Calculations on the (010) surface of palladium gold antimonide Pd₆AuSb₂ in C2/m (8.3 Å film) with PET-OMat-S (machine-learned potential) yield a specific surface energy of 1.0 J/m².
With SevenNet-l3i5 (machine-learned potential), we obtain for the (100) surface of Ti-Ag compound TiAg₄ in I4/m (16.1 Å film) a specific surface energy of 1.3 J/m².
With r2SCAN, we obtain for a Ti(Sc) center in Sc-Zr-Ru-In compound ScZrRuIn in P4mm (1 in 8) a lattice parameter along the a axis of 3.231 Å, a c lattice constant of 7.410 Å, a mean distance between the dopant and its 13 nearest neighbours of 3.001 Å and an atomic volume change ΔΩ/Ω_0 of -0.753 %.
With HSE06, we obtain for the (101̄0) surface of Y-Zn-Sn compound Y₄Zn₃Sn in R3̄m (4.4 Å film) a theoretical band-gap energy of 0.0 eV.
Calculations on the (100) surface of Rh-Co compound RhCo₈ in I4/mmm (11.2 Å film) with PBEsol yield a mean nearest-neighbour distance of 2.395 Å, an extent of the slab's atomic coordinates along the surface normal of 9.718 Å and a shortest interatomic distance d_min of 2.312 Å.
With r2SCAN, we obtain for Cd substituting for Al in Ag4Cu3Al in P3m1 (1 in 4) a lattice parameter along the a axis of 2.821 Å, a c lattice constant of 17.66 Å, a mean distance between the dopant and its 12 nearest neighbours of 2.851 Å and an atomic volume change ΔΩ/Ω_0 of 1.149 %.
With WC, we obtain for the (11-20) surface of NiAs-type AlP in P63/mmc (5.4 Å film) an average DOS within approximately ±0.4 eV of the Fermi level of 0.351 states/eV per atom.
Calculations on the (100) surface of rubidium palladium hydride Rb₂PdH₄ in P4₂/mnm (11.6 Å film) with PBEsol yield a CBM depth below vacuum of 1.5 eV.